Calculated properties

At the r2SCAN level, $\mathrm{Ba_{Ca}}$ in Ca$_{2}$Ni$_{4}$InSb$_{3}$ (space group C222) (1 of 6 replaced) shows a substitutional energy of 0.24 eV.
At the SCAN level, $\mathrm{Ru_{W}}$ in δ-tungsten mononitride (space group P-6m2) (1 of 18 replaced) (remark: doubtful: it includes the strain energy of another functional's geometry) shows a substitutional energy of -0.08 eV.
At the LDA level, $\mathrm{Pd_{Mn}}$ in full-Heusler Co$_{2}$MnGa (1 of 8 replaced) (remark: doubtful: it includes the strain energy of another functional's geometry) shows a substitutional energy of 0.64 eV.
According to LDA, Bi substituting for Ag in Ti2Ag (space group I4/mmm) (1 in 9) (remark: doubtful: it includes the strain energy of another functional's geometry) has a substitutional energy of 0.11 eV.
According to BEEF-vdW, Zn substituting for Al in LaYAl2 (space group Fm-3m) (1 in 16) has a substitutional energy of 0.02 eV.
According to PBEsol, $\mathrm{Si_{B}}$ in NaBC (space group P6$_{3}$/mmc) (1 of 18 replaced) has a substitutional energy of 1.73 eV.
At the PBEsol level, $\mathrm{Cr_{Mn}}$ in SrMnNiAs$_{2}$ (space group I-4m2) (1 of 5 replaced) shows a substitutional energy of 0.15 eV.
According to PBEsol, $\mathrm{Zn_{Al}}$ (next to 6 Cu) in TiCu$_{7}$Al$_{5}$ (space group C2) (1 of 10 replaced) has a substitutional energy of 0.48 eV.